DFT results

We ran r2SCAN-D4/SMD//B3LYP-D4 with 12 explicit outer waters on the formation of [TeOF5(OH)]²⁻ and H⁺ from [TeOF5]⁻ and H2O in water (remark: the same calculation in ωB97M-V/SMD missed its lab check; the method's mean absolute error on like measurements is 2.6 log units) and found that its pKa at 25 °C is 6.8.

We ran ωB97M-V/SMD//B3LYP-D4 on the aqueous cleavage of the Ge-H bond of Ge(GeH3)F2-H (a cluster model of germanium) by HF2⁻ (3 further explicit waters, etchant at 1 mol/L, associative path) (remark: this method missed its lab check; in ωB97M-V/SMD it lies below a neighboring minimum, so is no barrier from that side) and found that its Gibbs energy of the second transition state relative to the separated reactants (Ge-F forms and 2 H transfers, 25 °C) is 58.1 kJ/mol.

When the O atom (of those within 4 Å) whose 1s level changes most at interstitial H (charge -1) in amorphous oxide with a metal composition of In:Ga:Zn = 1:3:6 is calculated with LAK ΔSCF on r2SCAN geometries (remark: not checked against measurements; a learned potential made the glass; without the cell's charged background, about 0.2 eV higher per unit of positive charge; some sites include a lasting rearrangement of the glass; most sites probably have a lower form), the core-level O 1s binding-energy shift (relative to its element's mean in the defect-free film, mean over 16 sites) is -0.19 eV, the core-level O 1s binding-energy shift (relative to its element's mean in the defect-free film, lowest of 16 sites) is -0.90 eV, the core-level O 1s binding-energy shift (relative to its element's mean in the defect-free film, highest of 16 sites) is 0.79 eV, the core-level O 1s binding-energy shift (relative to its element's mean in the defect-free film, mean over the 3 sites where it's bonded to 2 Ga and 1 Zn) is 0.07 eV, the core-level O 1s binding-energy shift (relative to its element's mean in the defect-free film, mean over the 5 sites where it's bonded to 1 Ga and 2 Zn) is -0.46 eV and the core-level O 1s binding-energy shift (relative to its element's mean in the defect-free film, mean over the 3 sites where it's bonded to 1 Ga and 3 Zn) is 0.15 eV.

When Zn substituting for one Co atom at a depth of 0.2 Å in Al/Co-terminated CoAl(110) is calculated with rev-vdW-DF2 (remark: this method missed its lab check on pure metals), the substitution energy (Zn taken from solid Zn, Co returned to ferromagnetic solid Co) is -0.10 eV and the segregation energy (from the like site 4.1 Å deep, negative if this site is favored) is -1.80 eV.

We ran LAK on r2SCAN geometries on an O vacancy holding one H (charge 0; as H on metal; the missing O was bonded to 1 Ga and 2 Zn; nearest metals Ga at 1.6 Å, Zn at 2.1 Å, Zn at 2.9 Å, Zn at 3.1 Å and Zn at 3.5 Å) in Ga-Zn-O in the amorphous phase (Ga:Zn at. ratio 1:5) (remark: not checked against measurements; a learned potential made the glass; this form is never the stable one in HSE06) and found that its standard deviation of the whole ESR pattern from In, Ga and H hyperfine splittings is 1.2 mT, its standard deviation of the whole ESR pattern from In, Ga and H hyperfine splittings (without the nucleus that adds most) is 0.6 mT and its participation ratio of the spin (as a share of a cell of about 150 atoms) is 0.051.

We ran PBE0-D3(BJ) on the gas-phase reaction ZnI2 → ZnI + I and found that its reaction enthalpy at 298 K is 303.1 kJ/mol and its reaction entropy at 298 K and 1 bar is 136 J/(mol K).

We ran r2SCAN+rVV10 on the reaction Si-N + H2O → Si-OH + H-N of one molecule with one Si-N bond in non-crystalline Si4O5N2 (one representative scissile bond of 1.76 Å making angles of 111° and 119° at N, first shells: 3 O and 1 N around the attacked Si, 3 Si around the leaving N) (remark: this method missed its lab check on reaction energies; a learned potential made the glass) and found that its reaction energy (from the free gas and the empty glass, negative if favourable) is 0.38 eV.

We ran HSE06 on r2SCAN geometries on an O atom (bonded to 2 Ga and 1 Zn; 2.74 Å from the defect) at interstitial H (charge -1; as H on metal; nearest metals In at 1.7 Å, Ga at 2.7 Å, Zn at 3.0 Å, Zn at 3.3 Å and Ga at 3.5 Å) in amorphous InGaZnO4 of low density (5.24 g/cm³) (remark: such values missed their lab check; a learned potential made the glass; usually not the lowest form at this charge) and found that its quadrupole coupling C_Q of ¹⁷O is 5.77 MHz.